Simulation summary

Calculations on a dangling bond on twofold Hf-coordinated O with H added near the interface between amorphous HfO2 and a WS2 monolayer (d_int = 1.2 Å (in a-HfO2, from interface #1)) with HISS (remark: one site in one model; a lower structure may be missing; not checked against measurements) yield a ΔE_pass vs. H2 molecules, Fermi level at the monolayer WS2 midgap (exothermic < 0) of -1.70 eV.
With HISS, we obtain for P on Si's site with added H near the interface of SiO2 on Si(001) (model 3) (7.7 Å into the Si from interface 1) (remark: one site in one model; the passivant doesn't stay bonded at the defect; not checked against measurements) an energy of the passivation reaction with respect to free H2 molecules, for a Fermi level at the center of the Si bandgap (negative values exothermic) of 1.34 eV.
Calculations on Si on Ga's site with added H near the interface of Si3N4 on the polar faces of GaN (interface 1 (Si3N4 on Ga-polar GaN(0001)), 5.9 Å into the GaN) with r2SCAN meta-GGA (remark: one site in one model; the passivant doesn't stay bonded at the defect; not checked against measurements) yield a defect passivation energy with a reservoir of H2 molecules and a mid-gap Fermi level in GaN (negative for an exothermic reaction) of 1.25 eV.
Calculations on a Si dangling bond (backed by two Si and one Ge, a centre of the Pb family) with added H near the interface of SiO2/Si0.75Ge0.25(001) strained to Si (within Si0.75Ge0.25, 0.9 Å from interface no. 1) with HISS (remark: one site in one model; a lower structure may be missing; the same calculation in HSE06 missed its lab check) yield a defect passivation energy with a reservoir of H2 molecules and a mid-gap Fermi level in Si0.75Ge0.25 (negative for an exothermic reaction) of -1.24 eV.
Calculations on an O vacancy with added 2 H near the interface of SiO2 on Si0.5Ge0.5(001) strained to Si (within Si0.5Ge0.5, 0.3 Å from interface no. 1) with HISS (remark: one site in one model; not checked against measurements) yield a defect passivation energy with a reservoir of H2 molecules and a mid-gap Fermi level in Si0.5Ge0.5 (negative for an exothermic reaction) of -0.66 eV.